Compound; Space group; Case; Functional; Remark; Result
Al atom adsorbed on divacancy-defective free-standing graphene; -; at its adsorption site; r2SCAN+rVV10; -; "net Bader charge of Al 0.84 e; d_min(Al–C) 2.35 angstrom"
pseudomorphic Ag overlayer on bare WC(0001)-W; -; -; RPBE; the same calculation in r2SCAN+rVV10 missed its lab check on wetting; "film growth energy per atom for ML 1 with unstrained bulk metal as the reference (negative sign = wetting) -0.37 eV; ΔE per atom for adding monolayer 2 from unstrained bulk metal -0.05 eV; ΔE per atom for adding monolayer 3 from unstrained bulk metal -0.06 eV; change in surface free energy from the first ML at 0 K, with the metal chemical potential set to the bulk metal -0.81 J/m^2; average energy per atom to desorb the whole first monolayer as free atoms 2.38 eV"
Si(100)-(2×1), with one H on each dimer atom, carrying the product of Mo(CO)6 → Mo(CO)5* + CO; -; reaction Mo(CO)5* + H2 → Mo(CO)4(H2)* + CO, 1.18 nm² surface unit cell; r2SCAN+rVV10; -; "Mo–H separation at the saddle point for the bond that forms 2.62 angstrom; dTS(Mo–C) of the bond cleaved in the reaction 3.02 angstrom; lower bound on the magnitude of the imaginary vibrational frequency at the transition state 222 1/cm; zero-point energy correction to the transition-state energy relative to the separated reactants 0.04 eV"
Ru adatom (single) on Ru(0001), top layer Ru_3Zn in composition; -; -; PBEsol; the added element's arrangement is assumed; "minimum adatom–Ru distance at the TS of the lowest-barrier hop 2.19 angstrom; height above the topmost atom of the clean surface at the saddle point of the lowest-barrier hop 1.51 angstrom; Bader charge at the transition state of the lowest-barrier hop -0.09 e; Hirshfeld spin moment (absolute value) of the diffusing adatom at the top of the lowest hopping barrier 0.00 μB"
near-interface Ga dangling bond backed by three N, SiO₂ on the polar faces of GaN; -; 0.7 Å into the GaN from interface 1, the Ga face, (0001), of GaN against SiO2, total charge 0, reaction: Ga-H + HF → Ga-F + H2; HISS + transition-state theory with a kT/h prefactor; "one path at one site in one model; the H2 is bound to the site; an end point may not be fully relaxed; more than one step, with one saddle converged; not checked against measurements"; "log10(kf/s⁻¹) with zero-point energy correction at 125 °C 9.4; log10(kf/s⁻¹) with zero-point energy correction at 400 °C 11.1"
amorphous InGaZnO4; -; "O atom (bonded to 2 Ga and 1 Zn; 3.86 Å from the defect) at an O vacancy (charge 0; the missing O was bonded to 1 Ga and 2 Zn; nearest metals Zn at 1.8 Å, Zn at 2.4 Å, Ga at 3.5 Å, Zn at 3.6 Å and Zn at 3.6 Å)"; HSE06 on r2SCAN geometries; "such values missed their lab check; a learned potential made the glass; it may ionize in a larger cell; includes a lasting rearrangement of the glass"; ¹⁷O NMR quadrupolar coupling parameter C_Q 5.49 MHz
zinc-blende GeSi; F-43m; interstitial Al; r2SCAN with HSE06 band edges + a hydrogenic model with r2SCAN's band mass; a lower state may be missing; "donor level (0/1+) above Ev 1.07 eV; donor level (0/1+) below Ec 0.02 eV"
extra O atom at an interstitial site in a stack of monoclinic HfO₂(010) between Mo(110) electrodes; -; interface 1, 3.4 Å on the electrode side, density per area 9.4×10¹³ cm⁻²; r2SCAN; "one site in one model; not checked against measurements"; E_f(EF,electrode) relative to molecular O₂ -0.77 eV
reaction HCl* → Cl* + H* on Si-terminated CoSi2(111) precovered with 2.0 Co(Cp) per nm²; -; 1.49 nm² surface supercell; rev-vdW-DF2; the barrier may be too low, as DFT didn't follow the whole path; "r(Cl···H) of the scissile bond in the transition structure 1.66 angstrom; modulus of the imaginary harmonic frequency of the transition structure on a rigid slab 495 1/cm; net adsorbate charge at the transition state from Bader analysis -0.47 e; zero-point energy correction to the forward activation energy -0.09 eV"
A-type lanthanum sesquioxide; -; V_{O} center, O sublattice position coordinated by 6 La atoms, mean separation 2.73 Å, total spin magnetization 0 μB (charge state +2), 1 μB (charge state +1), metastable state of the +2 defect; r2SCAN; this method missed its lab check; "double donor level (1+/2+) above Ev 2.38 eV; double donor level (1+/2+) below Ec 1.84 eV"
Ni(111) slab, initially bare, with Cl surface coverage of 6.4 atoms per square nanometre; -; surface unit cell of 0.62 nm²; r2SCAN+rVV10; -; "initial mean Bader charge of surface Ni later bonded to 1 added Cl -0.04 e; mean Bader charge of surface Ni bonded to 1 added Cl, after modification 0.15 e; mean Ni–Ni back-bond length before modification, for back bonds that stay intact, surface Ni bonded to 1 of the added Cl 2.446 angstrom; post-modification average Ni–Ni back-bond distance (unbroken bonds) at surface Ni sites with 1 added Cl 2.446 angstrom"
reaction IrF₆(g) + 3/2 N₂H₄(g) → Ir(s) + 3/2 N₂(g) + 6 HF(g); -; -; ωB97M(2) with measured sublimation enthalpies; the same calculation in ωB97M-V missed its lab check; enthalpy change of the reaction at 298 K -8.46 eV
one Fe atom on an ideal, vacancy-free GaS ML membrane (freestanding); -; at the highest point of the minimum-energy path through the sheet; r2SCAN+rVV10; -; "distance from the sheet's mid-plane 4.00 angstrom; net Bader charge of Fe 0.37 e; site-projected moment of Fe (Hirshfeld scheme) 3.70 μB; total magnetic moment 4 μB; d_min(Fe–S) 2.46 angstrom; ΔE_def(sheet) 0.06 eV"
ordered Hf₀.₅Zr₀.₅O₂; No. 2; Cu_{Hf} center, atomically ordered alloy, each species in equilibrium with its pure elemental phase; HSE06; "a hybrid suits this metal reservoir poorly; not checked against measurements"; formation energy at the VBM for charge state -3 19.20 eV
bare RuAl(110) surface; -; F atom (bonded to Al and Ru of the surface) of reacted WF6 (split into F4W (on Al and Ru) and 2 × F (on Al and Ru)), adsorbate coverage of 1.00 per nm²; RPBE ΔSCF on r2SCAN+rVV10 geometries; "not checked against measurements; other products may be lower"; F 1s CLS vs. W-bonded F in gas-phase WF₆ (WF of the adsorbate-free surface added) -4.41 eV
(1̄11)-oriented monoclinic HfO₂ after surface hydroxylation (2.3 × 10¹⁴ terminal and 2.3 × 10¹⁴ bridging OH groups/cm²); -; "S atom (bonded to H and C, and to Hf of the surface; donating an H bond to O) of intact adsorbed EtSH, adsorbate coverage of 0.76 per nm²"; HSE06 ΔSCF on r2SCAN+rVV10 geometries; its lab check passed, but had no case like this; S 2p3/2 core ionization energy (relative to the vacuum level of the surface with no adsorbate, calibrated using one experimental peak) 168.24 eV